Simulation summary

We ran LDA on r2SCAN+rVV10 geometries on a (001)-oriented tetragonal PbTiO3 film (P4mm) sandwiched between shorted oxygen-terminated IrO2(110) electrodes (11 cation planes thick, ending in PbO, rutile IrO2 strained to fit the film, single domain) (remark: the same calculation in HSE06 missed its lab check; an electrode reconstructed; an interface reacted) and found that its n-type Schottky barrier with polarisation pointing away from the interface is 1.03 eV, its electron barrier height for polarization directed toward the interface is 0.69 eV, its Schottky barrier for holes ΦBp (P away from the contact) is 0.59 eV and its depth of the valence-band maximum below the electrode Fermi level (P toward the interface) is 0.93 eV. When an MFM capacitor at V = 0 (film: Pca21 Hf0.5Zr0.5O2 (001), both electrodes: TiN (111) with Ti termination) (single-domain ordered alloy with 8 cation layers, abrupt contacts to rock-salt TiN strained to the film's lattice, zero of polarization at cubic fluorite, polarized toward the top contact, where 1/2 H is added per outermost cation) is calculated with HSE06 band edges on the r2SCAN+rVV10 line-up (remark: this method missed its lab check), the n-type Schottky barrier with polarisation pointing away from the interface is 1.43 eV, the electron barrier height for polarization directed toward the interface is 1.89 eV, the Schottky barrier for holes ΦBp (P away from the contact) is 4.35 eV and the depth of the valence-band maximum below the electrode Fermi level (P toward the interface) is 3.89 eV. We ran TASK on r2SCAN+rVV10 geometries on a shorted capacitor of polar (Pca21) Hf0.5Zr0.5O2 (111) between Ir(111) electrodes (6 cation planes thick, ordered alloy, fcc Ir strained to fit the film, abrupt single-domain model, polarization counted from cubic fluorite, with 1/2 O removed and 1/2 F added for each outermost cation at its top interface, polarized away from the top interface) (remark: the same calculation in HSE06 missed its lab check) and found that its n-type Schottky barrier with polarisation pointing away from the interface is 2.20 eV, its electron barrier height for polarization directed toward the interface is 2.68 eV, its Schottky barrier for holes ΦBp (P away from the contact) is 3.10 eV and its depth of the valence-band maximum below the electrode Fermi level (P toward the interface) is 2.62 eV. We ran LDA on r2SCAN+rVV10 geometries on a shorted capacitor of tetragonal (P4mm) PbZr0.5Ti0.5O3 (001) between Cu(001) electrodes (16 cation planes thick, ending in (Zr,Ti)O2 below and PbO above, ordered alloy, fcc Cu strained to fit the film, single domain, polarized away from the top interface) (remark: the same calculation in HSE06 missed its lab check; an interface reacted; a band edge may be pinned at the Fermi level) and found that its n-type Schottky barrier with polarisation pointing away from the interface is 0.79 eV, its electron barrier height for polarization directed toward the interface is 0.13 eV, its Schottky barrier for holes ΦBp (P away from the contact) is 1.55 eV and its depth of the valence-band maximum below the electrode Fermi level (P toward the interface) is 2.21 eV. We ran spin-polarized r2SCAN+rVV10 on geometries relaxed without spin on a wurtzite Al0.67Sc0.33N(0001) film sandwiched between two Pt(111) electrodes under short-circuit boundary conditions (8 cation planes thick, ordered alloy with zigzag chains of the rarer cation, fcc Pt strained to fit the film, single domain, with 1/3 F added for each outermost cation at its top interface, polarized away from the top interface) (remark: the same calculation in HSE06 missed its lab check; an interface reacted) and found that its n-type Schottky barrier with polarisation pointing away from the interface is 2.06 eV, its electron barrier height for polarization directed toward the interface is 2.20 eV, its Schottky barrier for holes ΦBp (P away from the contact) is 1.29 eV and its depth of the valence-band maximum below the electrode Fermi level (P toward the interface) is 1.15 eV. When a shorted capacitor of wurtzite Al0.86Sc0.14N (0001) between Al(111) electrodes (8 cation planes thick, ordered alloy with zigzag chains of the rarer cation, fcc Al strained to fit the film, abrupt single-domain model) is calculated with r2SCAN+rVV10 (remark: the same calculation in HSE06 missed its lab check; an electrode reconstructed), the n-type Schottky barrier with polarisation pointing away from the interface is 1.31 eV, the electron barrier height for polarization directed toward the interface is 1.57 eV, the Schottky barrier for holes ΦBp (P away from the contact) is 2.62 eV and the depth of the valence-band maximum below the electrode Fermi level (P toward the interface) is 2.37 eV. When an MFM capacitor at V = 0 (film: Pca21 Hf0.5Zr0.5O2 (001), both electrodes: TaN (111) with Ta termination) (single-domain ordered alloy with 8 cation layers, abrupt contacts to rock-salt TaN strained to the film's lattice, zero of polarization at cubic fluorite, polarized toward the top contact, where 1/2 N is added per outermost cation) is calculated with r2SCAN+rVV10 (remark: the same calculation in HSE06 missed its lab check; an electrode reconstructed; the film became distorted at an interface), the n-type Schottky barrier with polarisation pointing away from the interface is 1.08 eV, the electron barrier height for polarization directed toward the interface is 0.99 eV, the Schottky barrier for holes ΦBp (P away from the contact) is 3.51 eV and the depth of the valence-band maximum below the electrode Fermi level (P toward the interface) is 3.61 eV. When a polar Pca2_1 Hf0.5Zr0.5O2(001) slab between two NbN(110) electrodes held at the same potential (ordered alloy, 8 cation layers thick, NbN (NaCl structure) strained to the film's in-plane lattice, single-domain state, abrupt interfaces, polarization zero at cubic fluorite) is calculated with TASK on r2SCAN+rVV10 geometries (remark: the same calculation in HSE06 missed its lab check), the electron barrier height for polarization directed toward the interface is 0.51 eV. We ran LDA on r2SCAN+rVV10 geometries on (0001)-oriented wurtzite-type Al0.86Sc0.14N between Mo-terminated MoN(0001) electrodes at zero bias (8-cation-layer monodomain film, minority cations ordered in zigzag chains, sharp interfaces, NiAs-structure MoN electrodes strained to the film lattice) (remark: the same calculation in HSE06 missed its lab check) and found that its n-type Schottky barrier with polarisation pointing away from the interface is 1.18 eV, its electron barrier height for polarization directed toward the interface is 1.73 eV, its Schottky barrier for holes ΦBp (P away from the contact) is 2.17 eV and its depth of the valence-band maximum below the electrode Fermi level (P toward the interface) is 1.62 eV. When a ferroelectric o-phase (Pca21) Hf0.5Zr0.5O2 (001) layer between two grounded Mo (110) contacts (8 cation planes thick, ordered alloy, bcc Mo strained to fit the film, abrupt single-domain model, polarization counted from cubic fluorite, with Mo in place of all the outermost cations and 1 O added for each outermost cation at its top interface, polarized away from the top interface) is calculated with RPBE on r2SCAN+rVV10 geometries (remark: the same calculation in HSE06 missed its lab check; sensitive to spin; the film became distorted at an interface), the n-type Schottky barrier with polarisation pointing away from the interface is 2.44 eV, the electron barrier height for polarization directed toward the interface is 1.25 eV, the Schottky barrier for holes ΦBp (P away from the contact) is 1.73 eV and the depth of the valence-band maximum below the electrode Fermi level (P toward the interface) is 2.92 eV. When an MFM capacitor at V = 0 (film: Pca21 Hf0.5Zr0.5O2 (001), both electrodes: IrO2 (100) with O termination) (8 cation planes thick, ordered alloy, rutile IrO2 strained to fit the film, abrupt single-domain model, polarization counted from cubic fluorite, with 1 O added for each outermost cation at its top interface, polarized away from the top interface) is calculated with PBEsol on r2SCAN+rVV10 geometries (remark: the same calculation in HSE06 missed its lab check; the film became distorted at an interface), the n-type Schottky barrier with polarisation pointing away from the interface is 3.34 eV, the electron barrier height for polarization directed toward the interface is 1.46 eV, the Schottky barrier for holes ΦBp (P away from the contact) is 0.71 eV and the depth of the valence-band maximum below the electrode Fermi level (P toward the interface) is 2.59 eV. When a shorted capacitor of wurtzite Al0.86B0.14N (0001) between WSi2(110) electrodes (8 cation planes thick, ordered alloy with zigzag chains of the rarer cation, tetragonal WSi2 strained to fit the film, single domain) is calculated with LDA on r2SCAN+rVV10 geometries (remark: the same calculation in HSE06 missed its lab check; an interface reacted), the n-type Schottky barrier with polarisation pointing away from the interface is 2.67 eV, the electron barrier height for polarization directed toward the interface is 2.18 eV, the Schottky barrier for holes ΦBp (P away from the contact) is 1.82 eV and the depth of the valence-band maximum below the electrode Fermi level (P toward the interface) is 2.31 eV. When a t-phase (P42/nmc) ZrO2(100) capacitor with shorted top and bottom Ru(0001) electrodes (8 cation planes thick, clamped to the polar phase's lattice, pseudocubic indices, fourfold axis in the plane along the polar phase's long axis, hcp Ru strained to fit the film, abrupt single-domain model) is calculated with LDA on r2SCAN+rVV10 geometries (remark: the same calculation in HSE06 missed its lab check; the electrode is strained by up to 5.5%; the film's middle turned polar), the average electron Schottky barrier of the top and bottom interfaces is 1.22 eV and the hole injection barrier averaged over the top and bottom electrodes is 2.57 eV. When a ferroelectric o-phase (Pca21) Hf0.5Zr0.5O2 (001) layer between two grounded W (110) contacts (8 cation layers thick, ordered cation sublattice, bcc W matched to the film's in-plane cell, single-domain model with abrupt interfaces, polarization taken relative to cubic fluorite, Ru-substituted first electrode plane at the top interface, polarization pointing toward that interface) is calculated with PBEsol with a finer k-mesh on r2SCAN+rVV10 geometries (remark: the same calculation in HSE06 missed its lab check; an electrode reconstructed), the n-type Schottky barrier with polarisation pointing away from the interface is 1.37 eV, the electron barrier height for polarization directed toward the interface is 2.18 eV, the Schottky barrier for holes ΦBp (P away from the contact) is 2.70 eV and the depth of the valence-band maximum below the electrode Fermi level (P toward the interface) is 1.88 eV. When an MFM capacitor at V = 0 (film: Pca21 ZrO2 (001), both electrodes: TiC (111) with Ti termination) (8 cation layers, rock-salt TiC strained to match the film, abrupt interfaces, single domain, polarization referenced to cubic fluorite) is calculated with TASK on r2SCAN+rVV10 geometries (remark: the same calculation in HSE06 missed its lab check; the film became distorted at an interface), the n-type Schottky barrier with polarisation pointing away from the interface is 0.61 eV, the electron barrier height for polarization directed toward the interface is 0.45 eV, the Schottky barrier for holes ΦBp (P away from the contact) is 4.49 eV and the depth of the valence-band maximum below the electrode Fermi level (P toward the interface) is 4.66 eV. When a wurtzite AlN(0001) film sandwiched between two Pt(111) electrodes under short-circuit boundary conditions (8 cation planes thick, fcc Pt strained to fit the film, abrupt single-domain model, with 1 N removed and 1 O added for each outermost cation at its top interface, polarized toward the top interface) is calculated with TASK on r2SCAN+rVV10 geometries (remark: the same calculation in HSE06 missed its lab check; an electrode reconstructed), the n-type Schottky barrier with polarisation pointing away from the interface is 4.28 eV, the electron barrier height for polarization directed toward the interface is 1.20 eV, the Schottky barrier for holes ΦBp (P away from the contact) is 1.64 eV and the depth of the valence-band maximum below the electrode Fermi level (P toward the interface) is 4.72 eV. We ran r2SCAN+rVV10 on a shorted SrNbO3(001)/KNbO3(001)/SrNbO3(001) MFM stack (tetragonal P4mm ferroelectric, SrO electrode termination) (17 cation planes thick, ending in NbO2, cubic perovskite SrNbO3 strained to fit the film, started as one domain, polarity named as it started) (remark: the same calculation in HSE06 missed its lab check; the film split into two opposed domains, so its polarization and field are only means; sensitive to the k-mesh; carriers spilled into the film in r2SCAN+rVV10, so barriers and fields reflect a pinned band edge, not the interface; rough, as the potential in the film isn't linear) and found that its n-type Schottky barrier with polarisation pointing away from the interface is -0.48 eV, its electron barrier height for polarization directed toward the interface is -0.38 eV, its Schottky barrier for holes ΦBp (P away from the contact) is 2.44 eV and its depth of the valence-band maximum below the electrode Fermi level (P toward the interface) is 2.34 eV. When a short-circuited capacitor of tetragonal P4mm PbZr0.5Ti0.5O3(001) with TiN(001) electrodes (17 cation planes thick, ending in PbO, ordered alloy, rock-salt TiN strained to fit the film, abrupt single-domain model) is calculated with r2SCAN+rVV10 (remark: the same calculation in HSE06 missed its lab check; the electrode is strained by up to 5.5%; sensitive to spin; a band edge is near the Fermi level in r2SCAN+rVV10, so carriers may spill into the film; electrons in the film probably pin an interface's barrier), the n-type Schottky barrier with polarisation pointing away from the interface is 0.04 eV, the electron barrier height for polarization directed toward the interface is 0.65 eV, the Schottky barrier for holes ΦBp (P away from the contact) is 2.76 eV and the depth of the valence-band maximum below the electrode Fermi level (P toward the interface) is 2.15 eV. When a shorted capacitor of polar (Pca21) Hf0.5Zr0.5O2 (001) between O-ended RuO2(100) electrodes (8 cation planes thick, ordered alloy, rutile RuO2 strained to fit the film, abrupt single-domain model, polarization counted from cubic fluorite, with 1/2 O removed and 1/2 F added for each outermost cation at its top interface, polarized toward the top interface) is calculated with TASK on r2SCAN+rVV10 geometries (remark: the same calculation in HSE06 missed its lab check; an electrode reconstructed), the n-type Schottky barrier with polarisation pointing away from the interface is 4.17 eV, the electron barrier height for polarization directed toward the interface is 2.62 eV, the Schottky barrier for holes ΦBp (P away from the contact) is 1.16 eV and the depth of the valence-band maximum below the electrode Fermi level (P toward the interface) is 2.71 eV. When ferroelectric orthorhombic (Pca2_1) Hf0.5Zr0.5O2(111) sandwiched between short-circuited Rh(111) electrodes (6 cation planes thick, ordered alloy, fcc Rh strained to fit the film, abrupt single-domain model, polarization counted from cubic fluorite, with 1/2 O removed and 1/2 N added for each outermost cation at its top interface, polarized toward the top interface) is calculated with RPBE on r2SCAN+rVV10 geometries (remark: the same calculation in HSE06 missed its lab check), the n-type Schottky barrier with polarisation pointing away from the interface is 1.79 eV, the electron barrier height for polarization directed toward the interface is 1.55 eV, the Schottky barrier for holes ΦBp (P away from the contact) is 2.34 eV and the depth of the valence-band maximum below the electrode Fermi level (P toward the interface) is 2.59 eV. We ran PBEsol on r2SCAN+rVV10 geometries on a short-circuited capacitor of tetragonal P4mm PbZr0.5Ti0.5O3(001) with Co-terminated CoAl(001) electrodes (16 cation planes thick, ending in (Zr,Ti)O2 below and PbO above, ordered alloy, CsCl-type CoAl strained to fit the film, abrupt single-domain model, polarized toward the top interface) (remark: the same calculation in HSE06 missed its lab check; sensitive to spin) and found that its n-type Schottky barrier with polarisation pointing away from the interface is 1.14 eV, its electron barrier height for polarization directed toward the interface is 0.30 eV, its Schottky barrier for holes ΦBp (P away from the contact) is 1.27 eV and its depth of the valence-band maximum below the electrode Fermi level (P toward the interface) is 2.11 eV. We ran PBEsol on r2SCAN+rVV10 geometries on a wurtzite Al0.67Sc0.33N(0001) film sandwiched between Ti-terminated TiN(111) electrodes under short-circuit conditions (8 cation planes thick, ordered alloy with zigzag chains of the rarer cation, rock-salt TiN strained to fit the film, abrupt single-domain model, with Al in place of all the outermost cations at its top interface, polarized away from the top interface) (remark: the same calculation in HSE06 missed its lab check; the electrode is strained by up to 5.6%) and found that its n-type Schottky barrier with polarisation pointing away from the interface is 0.50 eV, its electron barrier height for polarization directed toward the interface is 1.54 eV, its Schottky barrier for holes ΦBp (P away from the contact) is 2.50 eV and its depth of the valence-band maximum below the electrode Fermi level (P toward the interface) is 1.47 eV. We ran r2SCAN+rVV10 on a shorted capacitor of tetragonal (P4mm) BaTiO3 (001) on SrO-ended SrRuO3(001) and under TiN(001) (17 cation planes thick, ending in TiO2, cubic perovskite SrRuO3 and rock-salt TiN strained to fit the film, abrupt single-domain model, polarized away from the top interface) (remark: the same calculation in HSE06 missed its lab check; the top electrode is strained by up to 6.1%; sensitive to the k-mesh; sensitive to spin; a band edge is near the Fermi level in r2SCAN+rVV10, so carriers may spill into the film; electrons in the film probably pin an interface's barrier) and found that its n-type Schottky barrier with polarisation pointing away from the interface is 0.06 eV, its electron barrier height for polarization directed toward the interface is 0.10 eV, its Schottky barrier for holes ΦBp (P away from the contact) is 2.17 eV and its depth of the valence-band maximum below the electrode Fermi level (P toward the interface) is 2.13 eV. We ran r2SCAN+rVV10 on a wurtzite ZnO(0001) film sandwiched between two Ag(111) electrodes under short-circuit boundary conditions (monodomain ferroelectric 8 cation layers thick, fcc Ag constrained to its in-plane lattice, abrupt interfaces) (remark: the same calculation in HSE06 missed its lab check; sensitive to the k-mesh; a band edge is near the Fermi level in r2SCAN+rVV10, so carriers may spill into the film) and found that its n-type Schottky barrier with polarisation pointing away from the interface is -0.01 eV, its electron barrier height for polarization directed toward the interface is -0.36 eV, its Schottky barrier for holes ΦBp (P away from the contact) is 1.20 eV and its depth of the valence-band maximum below the electrode Fermi level (P toward the interface) is 1.55 eV. When a shorted capacitor of wurtzite Ga0.67Sc0.33N (0001) between Re(0001) electrodes (8 cation planes thick, ordered alloy with zigzag chains of the rarer cation, hcp Re strained to fit the film, single domain) is calculated with PBEsol on r2SCAN+rVV10 geometries (remark: the same calculation in HSE06 missed its lab check; an interface reacted), the n-type Schottky barrier with polarisation pointing away from the interface is 1.31 eV, the electron barrier height for polarization directed toward the interface is 1.44 eV, the Schottky barrier for holes ΦBp (P away from the contact) is 1.69 eV and the depth of the valence-band maximum below the electrode Fermi level (P toward the interface) is 1.56 eV. We ran HSE06 band edges on the r2SCAN+rVV10 line-up on a shorted capacitor of polar (Pca21) Hf0.5Zr0.5O2 (001) between Si-ended CoSi2(001) electrodes (8 cation planes thick, ordered alloy, fluorite-type CoSi2 strained to fit the film, abrupt single-domain model, polarization counted from cubic fluorite, with 1/2 F added for each outermost cation at its top interface, polarized away from the top interface) (remark: this method missed its lab check; the electrode is strained by up to 5.1%; an electrode reconstructed) and found that its n-type Schottky barrier with polarisation pointing away from the interface is 1.98 eV, its electron barrier height for polarization directed toward the interface is 1.99 eV, its Schottky barrier for holes ΦBp (P away from the contact) is 3.77 eV and its depth of the valence-band maximum below the electrode Fermi level (P toward the interface) is 3.75 eV. We ran PBEsol on r2SCAN+rVV10 geometries on a ferroelectric o-phase (Pca21) ZrO2 (001) layer between two grounded W (110) contacts (8 cation planes thick, bcc W strained to fit the film, abrupt single-domain model, polarization counted from cubic fluorite, with 1/2 O removed for each outermost cation at its top interface, polarized toward the top interface) (remark: the same calculation in HSE06 missed its lab check) and found that its n-type Schottky barrier with polarisation pointing away from the interface is 1.28 eV, its electron barrier height for polarization directed toward the interface is 1.11 eV, its Schottky barrier for holes ΦBp (P away from the contact) is 2.58 eV and its depth of the valence-band maximum below the electrode Fermi level (P toward the interface) is 2.74 eV. When a ferroelectric o-phase (Pca21) Hf0.5Zr0.5O2 (111) layer between two grounded Ru (0001) contacts (6 cation planes thick, ordered alloy, hcp Ru strained to fit the film, abrupt single-domain model, polarization relative to cubic fluorite, Nb replacing the metal in the top electrode's first plane, P pointing toward the top interface) is calculated with r2SCAN+rVV10 (remark: the same calculation in HSE06 missed its lab check; the film became distorted at an interface), the n-type Schottky barrier with polarisation pointing away from the interface is 1.76 eV, the electron barrier height for polarization directed toward the interface is 1.21 eV, the Schottky barrier for holes ΦBp (P away from the contact) is 2.83 eV and the depth of the valence-band maximum below the electrode Fermi level (P toward the interface) is 3.38 eV. We ran TASK on r2SCAN+rVV10 geometries on a ferroelectric o-phase (Pca21) HfO2 (001) layer between two grounded W (110) contacts (8 cation planes thick, bcc W strained to fit the film, abrupt single-domain model, polarization counted from cubic fluorite, with 1/2 O removed for each outermost cation at its top interface, polarized toward the top interface) (remark: the same calculation in HSE06 missed its lab check) and found that its n-type Schottky barrier with polarisation pointing away from the interface is 2.19 eV, its electron barrier height for polarization directed toward the interface is 1.89 eV, its Schottky barrier for holes ΦBp (P away from the contact) is 3.64 eV and its depth of the valence-band maximum below the electrode Fermi level (P toward the interface) is 3.94 eV. When a shorted capacitor of polar (Pca21) ZrO2 (001) between Zr(0001) electrodes (8 cation planes thick, hcp Zr strained to fit the film, abrupt single-domain model, polarization counted from cubic fluorite) is calculated with r2SCAN+rVV10 (remark: the same calculation in HSE06 missed its lab check; the electrode is strained by up to 6.2%; an electrode reconstructed), the n-type Schottky barrier with polarisation pointing away from the interface is 0.71 eV and the electron barrier height for polarization directed toward the interface is 0.55 eV. When a shorted capacitor of polar (Pca21) Hf0.5Zr0.5O2 (001) between HfN(110) electrodes (8 cation planes thick, ordered alloy, rock-salt HfN strained to fit the film, abrupt single-domain model, polarization counted from cubic fluorite) is calculated with r2SCAN+rVV10 (remark: the same calculation in HSE06 missed its lab check; the electrode is strained by up to 5.1%; electrons in the film probably pin an interface's barrier), the n-type Schottky barrier with polarisation pointing away from the interface is 0.81 eV, the electron barrier height for polarization directed toward the interface is 0.24 eV, the Schottky barrier for holes ΦBp (P away from the contact) is 3.76 eV and the depth of the valence-band maximum below the electrode Fermi level (P toward the interface) is 4.33 eV. When a shorted capacitor of wurtzite GaN (0001) between NbO2-ended SrNbO3(001) electrodes (8 cation planes thick, cubic perovskite SrNbO3 strained to fit the film, single domain) is calculated with HSE06 band edges on the r2SCAN+rVV10 line-up (remark: this method missed its lab check; an interface reacted; sensitive to the k-mesh; in GaN, electron barriers came out too high and hole barriers too low), the n-type Schottky barrier with polarisation pointing away from the interface is 1.07 eV, the electron barrier height for polarization directed toward the interface is 1.26 eV, the Schottky barrier for holes ΦBp (P away from the contact) is 2.19 eV and the depth of the valence-band maximum below the electrode Fermi level (P toward the interface) is 2.00 eV.